| Formula | Space group | Method | Shear modulus [GPa] | Young's modulus [GPa] |
|---|---|---|---|---|
| lithium chloride (LiCl$_{3}$) | C2/m | r²SCAN+rVV10 | 10.1 | 26.5 |
| ordered TaNiGe$_{0.25}$Si$_{0.75}$ | Pm | r2SCAN | 103 | 269 |
| hafnium copper phosphide (HfCu$_{2}$P$_{2}$) | P-3m1 | r2SCAN | 71.8 | 184 |
| iridium mercury phosphide (Ir$_{4}$HgP$_{12}$) | Im-3 | r2SCAN | 126 | 307 |
| Na2PbO3 | C2/m | r2SCAN | 49 | 121 |
| Rb2(N3)Cl | C2/m | r²SCAN+rVV10 | 5.8 | 15.6 |
| LiGeBr$_{3}$ | R3c | r²SCAN+rVV10 | 7.1 | 18.2 |
| BaZrAs$_{2}$O$_{8}$ | C2/m | r2SCAN | 33 | 81 |
| CsSbS$_{2}$ | Cm | r²SCAN+rVV10 | 14.5 | 37 |
| lanthanum cobalt gallium oxide (La$_{2}$CoGaO$_{6}$) | P4/m | r²SCAN+U | 115 | 289 |
| thorium iron boride (ThFe$_{2}$B$_{6}$) | Immm | r2SCAN | 189.3 | 444 |
| ThIr2Si2 | P4/nmm | r2SCAN | 92 | 240 |
| Ba2NHI2 | P21/c | r²SCAN+rVV10 | 7.3 | 19.9 |
| Na$_{3}$Sm$_{2}$B$_{3}$O$_{9}$ | C2 | r2SCAN | 35.6 | 95.5 |
| LaNbO4 | P21/c | r2SCAN | 60 | 156 |
| rubidium fluoride (RbF$_{3}$) | Pnnm | r²SCAN+rVV10 | 5.1 | 14 |